Calculated properties

With PBEsol, we obtain for Ca/O co-substituted B1-Al₀.₇₅Sc₀.₂₅N (Ca on 4.17% of cation sites, O on 4.17% of anion sites) (fully relaxed Al₃₄Sc₁₂Ca₂N₄₆O₂ supercell, one special quasi-random structure) (remark: not checked against measurements) a cell length a of 4.207 Å.